DFT results

orthorhombic ZrTi₂N (zirconium titanium nitride) (Cmmm, no. 65), (100) slab, top layer ZrTi₂N, then ZrTi₂N / DFT-r2SCAN / Δz of surface Ti (positive away from the slab center) -0.05 Å / Δz of surface N (positive away from the slab center) 0.10 Å / Δz of surface Zr (positive away from the slab center) -0.10 Å
CsCl-type YCd, (110) slab, top layer YCd, then YCd / DFT-r2SCAN / Δz of surface Cd (positive away from the slab center) -0.06 Å / Δz of surface Y (positive away from the slab center) -0.01 Å
hexagonal TbAuGe (terbium gold germanide) (P6₃mc, no. 186), (101̄0) slab, top layer AuGe, then 2 Tb / DFT-r2SCAN / Δz of surface Au (positive away from the slab center) -0.16 Å / Δz of surface Ge (positive away from the slab center) 0.01 Å
rhombohedral BaGe₇P₁₂ (R3̄, no. 148), (022̄1) slab, top layer a half-occupied layer of Ge, then P / DFT-r2SCAN / Δz of surface Ge (positive away from the slab center) -0.65 Å
LaCuO3 (R-3c), (10-14) surface, ending in O over LaCuO / DFT-r2SCAN / Δz of surface O (positive away from the slab center) -0.23 Å
triclinic Hf₇ZrO₁₆ (hafnium zirconium oxide) (P1̄, no. 2), (100) slab, top layer 2 O, then 2 O and Hf₂O₂ / DFT-r2SCAN / Δz of surface O (positive away from the slab center) 0.02 Å
KMgPO4·H2O (Pmn21), (100) surface, ending in O over H / DFT-r2SCAN / Δz of surface O (positive away from the slab center) -0.16 Å
orthorhombic Sr₃Pd₂Ag₂Ge₄ (strontium palladium silver germanide) (Immm, no. 71), (010) slab, top layer Sr₃Pd₂Ag₂Ge₄, then Sr₃Pd₂Ag₂Ge₄ / DFT-r2SCAN / Δz of surface Ag (positive away from the slab center) -0.17 Å / Δz of surface Pd (positive away from the slab center) -0.23 Å
LuTiO3 (Pnma), (100) surface, ending in 2 O over Lu / r²SCAN+U / Δz of surface O (positive away from the slab center) -0.20 Å
tetragonal BaMnSbF (P4/nmm, no. 129), (100) slab, top layer BaMnSbF, then BaMnSbF / r²SCAN+rVV10 / Δz of surface Ba (positive away from the slab center) -0.14 Å / Δz of surface Mn (positive away from the slab center) -0.36 Å / Δz of surface Sb (positive away from the slab center) 0.10 Å / Δz of surface F (positive away from the slab center) -0.07 Å
chalcopyrite CdSnP₂ (I4̄2d, no. 122), (110) slab, top layer CdSnP₂, then CdSnP₂ / r²SCAN+rVV10 / Δz of surface Cd (positive away from the slab center) -0.41 Å / Δz of surface Sn (positive away from the slab center) -0.45 Å
orthorhombic CaAg intermetallic (Cmcm, no. 63), (001) slab, top layer CaAg, then CaAg / DFT-r2SCAN / Δz of surface Ca (positive away from the slab center) -0.08 Å / Δz of surface Ag (positive away from the slab center) -0.10 Å
CoNiSi4 (R-3m), (01-12) surface, ending in 2 Si over CoNi / DFT-r2SCAN / Δz of surface Si (positive away from the slab center) -0.12 Å
corundum-type Ti₂O₃, (101̄1) slab, top layer O, then Ti, O and Ti / DFT-r2SCAN / Δz of surface O (positive away from the slab center) -0.04 Å
Cr5Al2C3 (R-3m), (01-12) surface, ending in Al over Cr, Cr, C and CrC / DFT-r2SCAN / Δz of surface Al (positive away from the slab center) -0.10 Å
triclinic Hf₁₃S₂₄ (hafnium sulfide) (P1̄, no. 2), (001) slab, top layer S (out of 4 S), then a half-occupied layer of Hf, 3 S (out of 4 S), 2 Hf, 4 S, 2 Hf, 4 S and 3 Hf / DFT-r2SCAN / Δz of surface S (positive away from the slab center) -0.06 Å